First-principles data

Hf1 Nb1 Si2 [Cmmm] by PBEsol => density of states within about 0.2 eV of the Fermi energy 0.540 states/eV per atom
α-rhombohedral elemental boron by r²SCAN => calculated VBM–CBM gap 1.60 eV; vs observed: B (phase not stated): band gap = 1.5 eV (0 K)
Ag6 C1 S1 [P-6m2] by SevenNet-l3i5 (machine-learned potential) (remark: without LO-TO splitting) => highest-frequency Γ mode without LO–TO splitting 447 cm⁻¹
Ag1 Al2 Ni1 [R3m], +1.5% biaxial strain parallel to (0001) by MACE-MPA-0 (machine-learned potential) => mean atomic volume 15.3 Å^3/atom